{"compound": "amorphous In-Ga oxide (In:Ga = 2:1)", "system": "Ga atom (bonded to 6 O; 3.42 Å from the defect) at an O vacancy (charge 0; the missing O was bonded to 2 In and 2 Ga; nearest metals Ga at 1.6 Å, Ga at 1.7 Å, In at 2.6 Å, In at 2.8 Å and Ga at 3.4 Å)", "method": "r²SCAN", "remark": "such values missed their lab check; a learned potential made the glass; includes a lasting rearrangement of the glass", "quadrupole coupling C_Q of ⁷¹Ga [MHz]": 6.9, "field-gradient asymmetry η": 0.85}
{"compound": "amorphous Ga-Zn mixed oxide with a molar Ga-to-Zn ratio of 5:1", "system": "Ga atom (bonded to 4 O at 1.85 to 1.91 Å), non-defective cell, melt-quench realization 6", "method": "HSE06 on r2SCAN geometries", "remark": "such values missed their lab check; a learned potential made the glass", "quadrupole coupling C_Q of ⁷¹Ga [MHz]": -18.4}
{"compound": "a-In–Ga–Zn–O with cation ratio In:Ga:Zn = 1:4:1", "system": "Ga atom (bonded to 4 O; 2.73 Å from the defect) at an O vacancy holding one H (charge -1; as H on metal; the missing O was bonded to 3 Ga; nearest metals Ga at 1.6 Å, Ga at 1.7 Å, Ga at 2.1 Å, Ga at 3.4 Å and Ga at 3.5 Å)", "method": "r²SCAN", "remark": "such values missed their lab check; a learned potential made the glass; metals trap two of the electrons, and in HSE06 such forms are almost never as stable as charge +1", "quadrupole coupling C_Q of ⁷¹Ga [MHz]": 15.1, "field-gradient asymmetry η": 0.66}
{"compound": "amorphous Ga-Zn mixed oxide with a molar Ga-to-Zn ratio of 2:1", "system": "Ga atom (bonded to 5 O; 3.51 Å from the defect) at an O vacancy (charge +2; the missing O was bonded to 3 Ga and 1 Zn; nearest metals Ga at 2.4 Å, Ga at 2.4 Å, Ga at 2.5 Å, Zn at 2.7 Å and Zn at 3.0 Å)", "method": "HSE06 on r2SCAN geometries", "remark": "such values missed their lab check; a learned potential made the glass; includes a lasting rearrangement of the glass", "quadrupole coupling C_Q of ⁷¹Ga [MHz]": 14.3}
{"compound": "amorphous Ga2O3", "system": "Ga atom (bonded to 5 O at 1.90 to 2.19 Å), defect-free, quenched sample 7", "method": "r²SCAN", "remark": "such values missed their lab check; a learned potential made the glass", "quadrupole coupling C_Q of ⁷¹Ga [MHz]": 5.0, "field-gradient asymmetry η": 0.69}
{"compound": "a-In–Ga–Zn–O with cation ratio In:Ga:Zn = 1:3:6", "system": "Ga atom (bonded to 4 O; 3.72 Å from the defect) at an O vacancy with one H 2.9 Å away (charge -1; as H on metal; the missing O was bonded to 1 Ga and 3 Zn; the metals nearest to the vacant site are Zn at 1.7 Å, Ga at 1.7 Å, Zn at 1.7 Å, Zn at 2.6 Å and Zn at 2.9 Å)", "method": "r²SCAN", "remark": "such values missed their lab check; a learned potential made the glass; metals trap two of the electrons, and in HSE06 such forms are almost never as stable as charge +1", "quadrupole coupling C_Q of ⁷¹Ga [MHz]": 16.4, "field-gradient asymmetry η": 0.28}
{"compound": "amorphous In-Ga oxide (In:Ga = 1:1)", "system": "Ga atom (bonded to 4 O; 3.38 Å from the defect) at an O vacancy holding two H (charge 0; as two H on metals; the missing O was bonded to 3 Ga; nearest metals Ga at 1.6 Å, Ga at 2.1 Å, Ga at 2.4 Å, In at 3.3 Å and Ga at 3.4 Å)", "method": "LAK on r2SCAN geometries", "remark": "such values missed their lab check; a learned potential made the glass; includes a lasting rearrangement of the glass", "quadrupole coupling C_Q of ⁷¹Ga [MHz]": 13.2}
{"compound": "amorphous In-Ga mixed oxide with a molar In-to-Ga ratio of 1:5", "system": "Ga atom (bonded to 4 O; 2.88 Å from the defect) at interstitial H (charge -1; as H on metal; nearest metals Ga at 1.5 Å, Ga at 2.7 Å, Ga at 2.9 Å, In at 3.2 Å and Ga at 3.3 Å)", "method": "r²SCAN", "remark": "such values missed their lab check; a learned potential made the glass; usually not the lowest form at this charge; includes a lasting rearrangement of the glass", "quadrupole coupling C_Q of ⁷¹Ga [MHz]": -16.4, "field-gradient asymmetry η": 0.39}
{"compound": "a-In–Ga–Zn–O with cation ratio In:Ga:Zn = 3:2:1", "system": "Ga atom (bonded to 5 O; 3.48 Å from the defect) at an O vacancy with one H 2.3 Å away (charge -1; as H on metal; the missing O was bonded to 2 In and 2 Ga; the metals nearest to the vacant site are In at 1.8 Å, Ga at 2.2 Å, In at 2.4 Å, Ga at 2.4 Å and In at 2.8 Å)", "method": "HSE06 on r2SCAN geometries", "remark": "such values missed their lab check; a learned potential made the glass; metals trap two of the electrons, and in HSE06 such forms are almost never as stable as charge +1; the sign means little, as η is near 1", "quadrupole coupling C_Q of ⁷¹Ga [MHz]": -20.7}
{"compound": "a-In–Ga–Zn–O with cation ratio In:Ga:Zn = 1:3:2", "system": "Ga atom (bonded to 4 O at 1.81 to 1.88 Å) (the 2nd highest in coupling of 3 such), non-defective cell, melt-quench realization 6", "method": "r²SCAN", "remark": "such values missed their lab check; a learned potential made the glass", "quadrupole coupling C_Q of ⁷¹Ga [MHz]": 15.2, "field-gradient asymmetry η": 0.57}
{"compound": "am-InGaZnO4", "system": "Ga atom (bonded to 4 O; 3.35 Å from the defect) at interstitial H (charge +1; as a hydroxyl; nearest metals Ga at 2.5 Å, Ga at 2.5 Å, In at 2.8 Å, In at 2.8 Å and Ga at 3.2 Å)", "method": "HSE06 on r2SCAN geometries", "remark": "such values missed their lab check; a learned potential made the glass; includes a lasting rearrangement of the glass", "quadrupole coupling C_Q of ⁷¹Ga [MHz]": 28.9}
{"compound": "amorphous In-Ga oxide (In:Ga = 1:2)", "system": "Ga atom (neighbours O at 1.87, 1.96, 1.97 and 2.00 Å; H at 1.70 Å; nearest metal Ga at 3.04 Å; 1.7 Å from the defect) at an O vacancy holding one H (charge -1; as H on metal; the missing O was bonded to 3 In and 1 Ga; nearest metals Ga at 1.8 Å, In at 2.2 Å, In at 2.4 Å, In at 2.7 Å and Ga at 2.8 Å)", "method": "HSE06 on r2SCAN geometries", "remark": "such values missed their lab check; a learned potential made the glass; metals trap two of the electrons, and in HSE06 such forms are almost never as stable as charge +1; includes a lasting rearrangement of the glass; the sign means little, as η is near 1", "quadrupole coupling C_Q of ⁷¹Ga [MHz]": -8.6, "field-gradient asymmetry η": 0.90}
{"compound": "amorphous In-Ga-Zn oxide (In:Ga:Zn = 10:1:1)", "system": "Ga atom (bonded to 4 O at 1.80 to 1.90 Å), defect-free, quenched sample 6", "method": "HSE06 on r2SCAN geometries", "remark": "such values missed their lab check; a learned potential made the glass; the sign means little, as η is near 1", "quadrupole coupling C_Q of ⁷¹Ga [MHz]": 12.4}
{"compound": "amorphous Ga-Zn mixed oxide with a molar Ga-to-Zn ratio of 1:1", "system": "Ga atom (with a share of the trapped electrons; neighbours O at 1.85, 1.99 and 2.05 Å; nearest metal Zn at 2.36 Å; 2.46 Å from the defect) at interstitial H (charge -1; as a hydroxyl; nearest metals Ga at 2.5 Å, Ga at 2.6 Å, Zn at 2.6 Å, Zn at 2.9 Å and Zn at 3.4 Å)", "method": "HSE06 on r2SCAN geometries", "remark": "such values missed their lab check; a learned potential made the glass; metals trap two of the electrons; includes a lasting rearrangement of the glass", "quadrupole coupling C_Q of ⁷¹Ga [MHz]": -43.9, "field-gradient asymmetry η": 0.16}
{"compound": "a-In–Ga–Zn–O with cation ratio In:Ga:Zn = 3:1:2", "system": "Ga atom (with a share of the trapped electrons; neighbours O at 1.88, 1.90 and 1.93 Å; nearest metal Zn at 2.41 Å; 2.97 Å from the defect) at interstitial H (charge -1; as a hydroxyl; nearest metals Ga at 2.3 Å, In at 2.6 Å, In at 2.8 Å, In at 2.8 Å and Ga at 3.0 Å)", "method": "HSE06 on r2SCAN geometries", "remark": "such values missed their lab check; a learned potential made the glass; it may ionize in a larger cell; metals trap two of the electrons, and in HSE06 such forms are almost never as stable as charge +1; the sign means little, as η is near 1", "quadrupole coupling C_Q of ⁷¹Ga [MHz]": 11.9, "field-gradient asymmetry η": 0.71}
{"compound": "a-In–Ga–Zn–O with cation ratio In:Ga:Zn = 2:3:1", "system": "Ga atom (bonded to 5 O; 3.45 Å from the defect) at an O vacancy holding one H (charge +1; as H on metal; the missing O was bonded to 2 In, 1 Ga and 1 Zn; nearest metals Ga at 2.1 Å, In at 2.2 Å, Zn at 2.3 Å, In at 2.9 Å and Ga at 3.5 Å)", "method": "LAK on r2SCAN geometries", "remark": "such values missed their lab check; a learned potential made the glass", "quadrupole coupling C_Q of ⁷¹Ga [MHz]": -16.0}
{"compound": "amorphous Ga-Zn mixed oxide with a molar Ga-to-Zn ratio of 1:2", "system": "Ga atom (bonded to 4 O; 3.85 Å from the defect) at an O vacancy (charge 0; the missing O was bonded to 2 Ga and 1 Zn; nearest metals Zn at 1.5 Å, Ga at 1.9 Å, Ga at 2.4 Å, Ga at 2.9 Å and Zn at 3.2 Å)", "method": "r²SCAN", "remark": "such values missed their lab check; a learned potential made the glass; includes a lasting rearrangement of the glass", "quadrupole coupling C_Q of ⁷¹Ga [MHz]": 23.0, "field-gradient asymmetry η": 0.24}
{"compound": "amorphous In-Ga-Zn oxide (In:Ga:Zn = 3:1:1)", "system": "Ga atom (bonded to 4 O; 3.73 Å from the defect) at interstitial H (charge +1; as a hydroxyl; nearest metals Zn at 2.4 Å, In at 2.6 Å, In at 2.7 Å, In at 2.8 Å and In at 3.4 Å)", "method": "LAK on r2SCAN geometries", "remark": "such values missed their lab check; a learned potential made the glass", "quadrupole coupling C_Q of ⁷¹Ga [MHz]": -16.9}
{"compound": "amorphous In-Ga mixed oxide with a molar In-to-Ga ratio of 3:1", "system": "Ga atom (bonded to 6 O; 3.39 Å from the defect) at an O vacancy (charge +2; the missing O was bonded to 4 In; nearest metals In at 2.5 Å, In at 2.6 Å, In at 2.7 Å, In at 2.8 Å and Ga at 2.9 Å)", "method": "LAK on r2SCAN geometries", "remark": "such values missed their lab check; a learned potential made the glass", "quadrupole coupling C_Q of ⁷¹Ga [MHz]": 12.1}
{"compound": "amorphous In-Ga-Zn oxide (In:Ga:Zn = 1:2:1)", "system": "Ga atom (bonded to 5 O at 1.83 to 2.04 Å), defect-free, quenched sample 5", "method": "HSE06 on r2SCAN geometries", "remark": "such values missed their lab check; a learned potential made the glass; the sign means little, as η is near 1", "quadrupole coupling C_Q of ⁷¹Ga [MHz]": -10.0}
{"compound": "a-In–Ga–Zn–O with cation ratio In:Ga:Zn = 2:1:2", "system": "Ga atom (bonded to 4 O; 3.20 Å from the defect) at an O vacancy holding one H (charge +1; as H on metal; the missing O was bonded to 2 In and 1 Ga; nearest metals In at 2.0 Å, Ga at 2.0 Å, In at 2.1 Å, Ga at 3.2 Å and Zn at 3.6 Å)", "method": "HSE06 on r2SCAN geometries", "remark": "such values missed their lab check; a learned potential made the glass; includes a lasting rearrangement of the glass", "quadrupole coupling C_Q of ⁷¹Ga [MHz]": 32.0}
{"compound": "amorphous Ga-Zn mixed oxide with a molar Ga-to-Zn ratio of 1:5", "system": "Ga atom (neighbours O at 1.83, 1.84, 1.89 and 1.90 Å; nearest metal Zn at 2.78 Å; 2.92 Å from the defect) at an O vacancy (charge +2; the missing O was bonded to 1 Ga and 2 Zn; nearest metals Zn at 1.8 Å, Zn at 1.8 Å, Ga at 2.9 Å, Zn at 3.1 Å and Zn at 3.5 Å)", "method": "r²SCAN", "remark": "such values missed their lab check; a learned potential made the glass", "quadrupole coupling C_Q of ⁷¹Ga [MHz]": 23.7, "field-gradient asymmetry η": 0.64}